AuFO (space group C2/m, monoclinic) / DFT-LDA / density of states within about 0.2 eV of the Fermi level: 0.772 states/eV per atom
ordered In$_{0.8}$Ga$_{0.2}$Sb$_{0.4}$As$_{0.6}$ (space group Cm, monoclinic) / GAM / volume: 32.5 Å³/atom
ordered Mg$_{0.4}$Cd$_{0.6}$S$_{0.2}$Se$_{0.8}$ (space group Imm2, orthorhombic) / DFT (PBEsol) (remark: doubtful) / static dielectric constant: 9.0
IrCo2 (space group Fd-3m) / MACE-MPA-0 (machine-learned potential) / formation energy: 0.12 eV/atom
Ta4V6PbSi (space group P-3m1) / MS2 (remark: doubtful: it includes the strain energy of another functional's geometry) / formation energy: -0.08 eV/atom
monoclinic Nb2SnReSe8 (space group Cm), +1.5% uniaxial strain along [010] / DFT-LDA / density of states within about 0.4 eV of the Fermi level: 0.412 states/eV per atom
Cs2Ba2PAs (space group P4mm) / DFT (PBEsol) / hole mass (harmonic mean over directions): 0.965 m_e / shear modulus (Hill average): 5.11 GPa / Young's modulus (Hill average): 13.80 GPa / elastic constant C11: 27.03 GPa / elastic constant C12: 4.37 GPa
Ba$_{2}$GdO$_{6}$Sb (space group Fm-3m, cubic) / r2SCAN0 / magnetic moment: 0.70 μB/atom